First-principles data

compound, space group, system, theory, remark, result
ZnCo2Si, -, "(110)-oriented slab, with a thickness of about 11 Å, orientation given in the ordered crystal's own axes", HSEsol, -, density of states within about 0.2 eV of the Fermi level 0.331 states/eV per atom
Zn8Pt2Mn, "Immm, No. 71", "(010) slab, d_slab = 10.5 Å", optB88-vdW, not the ground state, net magnetic moment 0.31 μB/atom